Simulation summary

Q: What does HSE06-D3(BJ)//r²SCAN+rVV10 give for the etch step *GaF + *NH + HF(g) + H2O(g) → *GaF-F + *NH-H + H2O(g) (HF splitting its H-F bond over GaF and NH, with H2O as the proton's relay) on GaN(10-10) surface with one terminal Ga-F bond per top-layer Ga and one terminal N-H bond per top-layer N (simulation box with 0.99 nm² in-plane area) (remark: the saddle covers only a later part of the step)?
A: The calculated electronic gap of the thin slab model at the TS geometry, counting surface states is 3.85 eV.

Task: estimate the r²SCAN+rVV10 result for an unsupported (112) nanosheet comprising 10 cationic layers of t-HfO$_{2}$ (P42/nmc) (clean slab, indexed to a 3.6 × 3.6 × 5.2 Å bulk cell) (remark: not checked against measurements; it may have no barrier to the lower form; only metastable; the k-mesh can miss a band edge).
Answer: E$_{vac}$ − E$_{VBM}$ averaged over both surfaces 6.64 eV and electron affinity averaged over both surfaces 2.28 eV

Task: estimate the r²SCAN+rVV10 result for monolayer SnSSe on monolayer ZrSe$_{2}$, S-Sn-Se from the bottom, in the stacking halfway between AbC AbC and AbC BcA (stacking notation starts at the bottom, capitals mark anions, common in-plane lattice imposed on the layers) (remark: not checked against measurements).
Answer: ΔE relative to AbC AbC stacking 25.53 meV per unit cell, vertical distance between the nearest atomic planes of adjacent layers 3.183 Å and electrostatic potential of the top vacuum region relative to the bottom one 268.7 mV

Q: What does HSE give for a pair made of substitutional P on the Si site and a Si vacancy in zircon (ZrSiO$_{4}$) (minimum-energy configuration at every charge state) (remark: not checked against measurements)?
A: The relaxation volume in charge state 0 is 5.1 Å^3.